formula  space group  case  method  remark  computed lowest direct band-gap energy E<sub>dir</sub> [eV]
RnF3  P21/c  -  r2SCAN+D3(BJ)  -  3.265
C<sub>3</sub>H<sub>6</sub>CrN<sub>2</sub>O<sub>6</sub>  P2<sub>1</sub>/m, #11  -  DD-RSH-CAM  -  4.961
Ge1 Sn2 Te3  C2/c, #15  -  DFT-HSE06  -  0.281
As1 Cu1 Sr1  I4<sub>1</sub>md, #109  at the lattice parameters of BaCuAs  DFT-r2SCAN  doubtful: the gap is so narrow that the bands may be crossed or inverted  0.137
Ge7 Pb1 Se1 Te7  Cm, #8  uniaxial strain ∥ [100]: -1.5%  DFT-HSE06  -  0.694
Ba2 Hf1 O4  I4/mmm, #139  (110) biaxial strain, ε = -1%  rVV10  -  3.522
Mg1 O6 Sn1 Y2  P-6m2, #187  at the lattice parameters of MgSc<sub>2</sub>SnO<sub>6</sub>  DFT-HSE06  -  2.319
Ca4 Mg1 O6 Sr1  C2/m, #12  -  DFT (LDA)  -  3.920